With ωB97M-V/C-PCM//B3LYP-D4, we obtain for the rupture of the Si–N linkage of SiF$_3$-N(SiH$_3$)$_2$, a molecular model of silicon nitride, by HF together with HCl in aqueous medium (3 further explicit waters, etchant at 1 mol/L, its parts already together, associative path) (remark: this method missed its lab check; the change with temperature is unreliable; ωB97M-V's Si-N barriers are far below those from measured etch rates) a log10 of the Eyring rate per bond in s⁻¹ (80 °C, 1 mol/L of preassociated etchant) of 3.3.
With r²SCAN + SOC, we obtain for NbRh3 (space group Pm-3m) (remark: not checked against measurements) a squared Drude plasma energy of 32.7 eV².
Calculations on Al(iPr)3 adsorbed on bare Cu(111) (coverage 0.67 per nm², intact) with rev-vdW-DF2 yield a shortest bond from adsorbate C to surface Cu of 2.14 Å.
With r²SCAN + T-matrix and Boltzmann transport, we obtain for the gallium monovacancy (V_Ga) in α-gallium(III) nitride (charge -3, no free-carrier scattering, 1e20 defects/cm³) (remark: this method missed its lab check on dopants that give free carriers; the defect's scattering is probably a little low; a lower structure may have been missed; this charge state may not be the stable one) a lattice thermal conductivity at 300 K (perpendicular to c) of 89.9 W/(m K) and a lattice thermal conductivity at 300 K (along c) of 87.3 W/(m K).
Calculations on an undercoordinated C site (three Si neighbors, one dangling bond) to which Cl has been added near the boundary between SiO$_2$ and the polar planes of 4H-SiC (0.9 Å into the 4H-SiC from interface 2, the C face, (000-1), of 4H-SiC against SiO2) with HISS (remark: one site in one model; shallow levels aren't counted; a lower structure may be missing) yield a stable charge across the gap of 4H-SiC of 0.00 e.
With HSE06 on r²SCAN geometries, we obtain for an O atom (bonded to 4 Zn; 3.60 Å from the defect) at interstitial H (charge -1; as H on metal; nearest metals Zn at 1.6 Å, Zn at 1.7 Å, Zn at 3.2 Å, Zn at 3.2 Å and Zn at 3.2 Å) in amorphous Ga-Zn oxide (Ga:Zn = 1:5) (remark: such values missed their lab check; a learned potential made the glass; usually not the lowest form at this charge) a quadrupole coupling C_Q of ¹⁷O of 1.74 MHz.
Calculations on initially bare cubic TaN(100), after replacing 1.3 N per nm² by 3 F each (0.77 nm² cell) with r²SCAN+rVV10 (remark: from a provisional projection; r2SCAN+rVV10's magnetism here may be an artefact; the starting surface has a lower form) yield a mean ICOHP of the intact back bonds to N before the modification (surface Ta bonded to 1 F of the added atoms) of -4.11 eV and a mean ICOHP of the intact back bonds to N after the modification (surface Ta bonded to 1 F of the added atoms) of -3.86 eV.
Calculations on adsorbed GeCl$_4$ on a bare α-Al$_2$O$_3$ (0001) surface (coverage 0.73 per nm², intact) with ωB97M-V//r²SCAN+rVV10 (remark: not checked against measurements; at best metastable, as a reacted form is lower in r2SCAN+rVV10) yield an adsorption energy (negative if bound) of -0.81 eV.
Calculations on the reaction [C4H9O3P]H* + HfCl4 → [C4H9O3P]HfCl3* + HCl at a full inhibitor layer of butylphosphonic acid (bound by BuPO3H2 + H* → PC4H10O3* + H2; 5.1 per nm²) on Si(100)-(2×1), with one H on each dimer atom (1.18 nm² cell, gas at 10 Pa) with transition-state theory on rev-vdW-DF2//r²SCAN+rVV10 (remark: not checked against measurements; a chelated product may be lower; from a constrained structure, not a true saddle; the products lie above the transition state; with estimated vibrations) yield a log10 of the net rate per site in s⁻¹, ignoring competing reactions (150 °C) of -22.8, a log10 of the net rate per site in s⁻¹, ignoring competing reactions (250 °C) of -18.1 and a log10 of the net rate per site in s⁻¹, ignoring competing reactions (350 °C) of -14.9.
With RPBE on r²SCAN geometries, we obtain for vacancy-mediated Ni diffusion in tetragonal molybdenum disilicide (MoSi$_2$) (space group I4/mmm, No. 139) (on Si's site, paired with a vacancy of Si) (remark: not checked against measurements; activation energies built on it missed their lab check) a migration barrier (within the (001) plane) of 0.29 eV, a upper bound on the migration barrier (in all three dimensions) of 2.00 eV and a top of the highest hop in which the guest moves (above the lowest guest-vacancy pair) of 0.15 eV.
Calculations on gas-phase RhF(CO)$_2$ fragmentation yielding RhF(CO) and CO with ωB97M-V//ωB97X-D3(BJ) (remark: not checked against measurements; a ground state's spin is unsure) yield a bond dissociation energy at 0 K of 1.64 eV.
Calculations on a Hf atom (in HfI3; bonded to 3 I, and to 3 O of the surface) of reacted HfI4 (split into HfI3 (on Hf and O) and I (on Hf)) on hydroxylated ($\bar{1}$11) face of monoclinic-phase HfO$_2$ bearing 2.3 terminal and 2.3 bridging OH groups per square nanometer (coverage 0.76 per nm²) with r²SCAN ΔSCF on r²SCAN+rVV10 geometries (remark: its lab check passed, but had no case like this; other products may be lower; less sure for a transition metal in a compound) yield a core-level Hf 4f7/2 binding-energy shift (relative to the substrate's own line) of 0.54 eV, an initial-state part of the Hf 4f7/2 shift (relative to the substrate's own line) of 0.88 eV and a final-state (screening) part of the Hf 4f7/2 shift (relative to the substrate's own line) of -0.34 eV.
Calculations on Si(OEt)4 adsorbed on bare Si0.5Ge0.5(100), with buckled dimers (p(2×2)) (coverage 0.82 per nm², intact) with r²SCAN+rVV10 (remark: one random arrangement of the alloy) yield a deformation energy of the surface of 0.26 eV, a deformation energy of the adsorbate of 0.43 eV, an interaction energy of the deformed adsorbate and surface of -2.27 eV and a nonlocal dispersion term of the adsorption energy of -0.71 eV.
Calculations on a suspended (111)-oriented film, 1.24 nm in thickness, of orthorhombic titanium disilicide (TiSi$_2$) (space group Fddd, No. 70) (with a the shortest axis and c the longest, 20 atomic layers, both faces Si-terminated and cut 0.28 Å above the next Si layer, 300 K, current along [1-10]) with PBEsol on rescaled r²SCAN geometries (remark: not checked against measurements; partly reconstructed from the ideal cut) yield a ballistic conductance per width (Fermi level shifted by -0.2 eV) of 7.60 G₀/nm, a ballistic conductance per width (Fermi level shifted by -0.1 eV) of 7.61 G₀/nm, a ballistic conductance per width (Fermi level shifted by +0.1 eV) of 6.16 G₀/nm and a ballistic conductance per width (Fermi level shifted by +0.2 eV) of 5.41 G₀/nm.
With transition-state theory on rev-vdW-DF2//r²SCAN+rVV10 (no better than guessing on published processes), we obtain for the initial uptake of bis(ethylcyclopentadienyl)ruthenium after the inhibitor (dimethylamino)trimethylsilane (100 Pa; a full layer wherever it stays) on Ru(0001), with a full layer of H in fcc hollows versus methylated amorphous SiO2 (a model of SiOCH), with 2.8 Si-CH3 and 1.4 OH per nm² (precursor at 10 Pa) (remark: this method missed its lab check on sticking probabilities; first steps on ideal surfaces, not a film's selectivity; one patch of a glass that a learned potential made; the slab may have a lower form; this approach missed its lab check on selectivity; uptake on H-covered Ru may be too high) a log10 of the uptake rate on H-covered Ru over that on SiOCH (150 °C) of 13.9, a log10 of the uptake rate on H-covered Ru over that on SiOCH (250 °C) of 10.2 and a log10 of the uptake rate on H-covered Ru over that on SiOCH (350 °C) of 8.0.
Calculations on ZrO$_2$ (polar orthorhombic Pca2₁) doped with Ca on 3.12% of the cation sublattice and charge-balanced by vacancies on 1.56% of O sites ((111) film at -3% biaxial strain, one quasi-random Zr31CaO63 cell, single domain, axis 1 the long one and 3 along the polarization as counted from fluorite) with r²SCAN+rVV10 (remark: not checked against measurements) yield a piezoelectric constant d33,f of a clamped film (along its normal) of -6.57 pm/V.
Calculations on an O atom (bonded to 1 In and 2 Ga; 3.79 Å from the defect) at an O vacancy holding two H (charge 0; as two H on metals; the missing O was bonded to 1 In and 3 Zn; nearest metals Zn at 1.9 Å, In at 2.0 Å, Zn at 2.1 Å, Zn at 2.9 Å and Zn at 3.1 Å) in amorphous InGaZnO4 of low density (4.75 g/cm³) with r2SCAN (remark: such values missed their lab check; a learned potential made the glass) yield a quadrupole coupling C_Q of ¹⁷O of 4.99 MHz and a field-gradient asymmetry η of 0.49.
With r²SCAN on r²SCAN+rVV10 geometries, we obtain for a surface Si atom (bonded to H, 4 Ni and Si; 0.1 Å above the adsorbate-free surface's top heavy atom) beside reacted HBr (split into Br (on Si) and H (on Si)) on clean NiSi(010) (Pnma setting, b the shortest axis) (coverage 0.89 per nm²) (remark: the thin slab distorts; the surface is metastable, as it has a lower form; other products may be lower) a Bader charge of Si (ground state) of 0.86 e and a Bader charge of Si (with the core hole, counting its charge) of -0.06 e.
Calculations on a C atom (bonded to 3 H and N; one of 2 alike) of intact adsorbed SiH3(NMe2) on bare RuAl (110) substrate (coverage 1.00 per nm²) with RPBE ΔSCF on r²SCAN+rVV10 geometries (remark: not checked against measurements; at best metastable, as a reacted form is lower) yield a core-level C 1s binding-energy shift (relative to C bonded to 3 H and N in gaseous SiH3(NMe2), after adding the adsorbate-free surface's work function) of -1.12 eV.
With RPBE on rescaled r²SCAN geometries, we obtain for C in an interstitial position in cubic rhodium metal (Rh) (space group Fm$\bar{3}$m, No. 225) (most stable site, C next to 6 Rh, C taken from diamond) (remark: the same calculation in r2SCAN missed its lab check on heats of solution) a solution energy (without zero-point energy) of 0.77 eV.
With r2SCAN, we obtain for the 18 Ga atoms in amorphous 1:1:2 indium-gallium-zinc oxide (defect-free, quenched sample 5) (remark: not checked against measurements; a learned potential made the glass) a mean initial-state Ga 1s binding-energy shift (of the 17 bonded to 4 O, relative to the mean of all) of -0.02 eV.
Calculations on Nb replacing Co complexed with a Co-site vacancy in CaF2-type cobalt disilicide (in the lowest form on its migration path) with RPBE (remark: a rival form or path lies close; not checked against measurements) yield a relaxation volume of 8.9 Å³.
Calculations on bis(ethylcyclopentadienyl)ruthenium adsorbed on a full inhibitor layer of benzenethiol (bound by PhSH → C6H5S* + ½ H2; 2.8 per nm²) on clean (100) surface of TiN (1.78 nm² cell, gas at 10 Pa) with transition-state theory on rev-vdW-DF2//r²SCAN+rVV10 (remark: not checked against measurements; with estimated vibrations) yield a log10 of the equilibrium fractional coverage by the intact molecule, ignoring reactions (250 °C) of -8.2.
Calculations on the gas-phase dissociation HfCp2F2⁺ → HfCpF2 + Cp⁺ with ωB97M-V//ωB97X-D3(BJ) (remark: not checked against measurements) yield a dissociation energy at 0 K of 3.98 eV.
With ωB97M-V without VV10//ωB97X-D3(BJ), we obtain for gaseous MoF5(NHMe) (name: pentafluoro(methylamido)molybdenum) (remark: not checked against measurements) a mean static electronic polarizability of 10.9 Å³.
Calculations on a single O$_2$ molecule in an interstitial position in amorphous 1:5 In-Zn oxide with HSE06 (remark: a learned potential made the glass; not checked against measurements, and a related check on crystals missed; the sites that gave a value needn't be typical) yield a standard deviation over sites beside voids of the effective correlation energy U of 0.75 eV.
With one-shot HSE06 on r²SCAN+rVV10 orbitals and geometries, we obtain for a substrate-free (100) film of beta-Ga$_2$O$_3$ (C2/m) made up of 6 cationic layers (indexed on a 12.2 × 3.0 × 5.8 Å cell, 2×1 cell, with 4 HF taken up on each face per 35 Å² cell) (remark: not checked against measurements; some molecules are loosely bound and turn easily; sensitive to the arrangement of H) a change in ionisation energy from the bare film (from the bulk band edge, mean of both faces) of 1.00 eV.
Calculations on a Zn atom (neighbours O at 1.94, 1.96, 1.97 and 1.99 Å; nearest metal In at 3.07 Å; 2.01 Å from the defect) at an O vacancy (charge +2; the missing O was bonded to 1 Ga and 2 Zn; nearest metals Zn at 2.0 Å, Ga at 2.1 Å, Zn at 2.3 Å, In at 3.5 Å and Ga at 3.6 Å) in amorphous In-Ga-Zn oxide (In:Ga:Zn = 4:2:3) with HSE06 on r²SCAN geometries (remark: such values missed their lab check; a learned potential made the glass) yield a quadrupole coupling C_Q of ⁶⁷Zn of 17.7 MHz and a field-gradient asymmetry η of 0.42.
Calculations on OH⁻ formation from gaseous GeH(OH)$_3$ by electron-induced ion-pair dissociation, leaving GeH(OH)$_2$⁺ with PBE0-D3(BJ)//ωB97X-D3(BJ) (remark: not checked against measurements) yield a thermochemical threshold energy at 0 K of 10.25 eV.
Calculations on wurtzite Al$_{0.67}$Sc$_{0.33}$N with 8.33% La on the cation sublattice (stress-free, one quasi-random Al28Sc16La4N48 cell) with r²SCAN+rVV10 yield a static permittivity perpendicular to c (at fixed strain) of 11.27 and a static permittivity along c (at fixed strain) of 15.11.
Calculations on Hf replacing Al complexed with an Al-site vacancy in wurtzite aluminum nitride (in the lowest form on its migration path) with PBEsol (remark: a rival form or path lies close; not checked against measurements) yield a relaxation volume (charge -2, Fermi level at the valence band top) of 8.8 Å³ and a relaxation volume (charge -2, Fermi level at the conduction band bottom) of -4.4 Å³.
With RPBE//rev-vdW-DF2, we obtain for the reaction SiCl2I* → SiCl2* + I* on Si-terminated TaSi2(10-12) (remark: not checked against measurements; the surface itself rearranges) a reaction energy (each species adsorbed separately) of -0.24 eV.